DFT results

We ran PBEsol on GeHf$_{5}$N$_{8}$ (space group Pm, monoclinic) and found that its mean distance between the hafnium site and the 4 closest atoms is 2.052 Å.
When HfSiO$_{4}$ (space group P2, monoclinic) is calculated with r2SCAN, the mean distance between the hafnium site and the 4 closest atoms is 1.966 Å.
We ran PBE on HfSiN$_{2}$O (space group Cm, monoclinic) and found that its mean distance between the hafnium site and the 4 closest atoms is 2.065 Å.
We ran PBE on GeHf3O8 (space group C2) and found that its mean distance between the hafnium site and the 4 closest atoms is 1.947 Å.
When GeHf$_{2}$N$_{4}$ (space group Pm, monoclinic) is calculated with PBEsol, the mean distance between the hafnium site and the 4 closest atoms is 2.042 Å.
When ordered PbZr$_{0.5}$Hf$_{0.5}$O$_{3}$ (space group Cm, monoclinic) is calculated with PBE, the mean distance between the hafnium site and the 4 closest atoms is 2.070 Å.
We ran PBEsol on HfSi2N4 (space group Pm) and found that its mean distance between the hafnium site and the 4 closest atoms is 2.007 Å.
We ran PBEsol on HfGeSiN4 (space group Pm) and found that its mean distance between the hafnium site and the 4 closest atoms is 2.003 Å.
We ran PBEsol on Hf$_{3}$Si$_{4}$Ge$_{7}$ (space group Cm, monoclinic) and found that its mean distance between the hafnium site and the 4 closest atoms is 2.713 Å.
We ran PBE on GeHfO$_{4}$ (space group P2$_{1}$, monoclinic) and found that its mean distance between the hafnium site and the 4 closest atoms is 1.934 Å.
We ran PBEsol on Hf$_{3}$Si$_{3}$N$_{8}$ (space group C2, monoclinic) and found that its mean distance between the hafnium site and the 4 closest atoms is 2.081 Å.
We ran PBEsol on Ge$_{3}$Hf$_{3}$N$_{8}$ (space group Pm, monoclinic) and found that its mean distance between the hafnium site and the 4 closest atoms is 2.036 Å.
We ran LDA on SnHfSiO$_{6}$ (space group P2, monoclinic) and found that its mean distance between the hafnium site and the 4 closest atoms is 1.918 Å.
We ran PBE on HfGe3Si2N8 (space group Pm) and found that its mean distance between the hafnium site and the 4 closest atoms is 2.003 Å.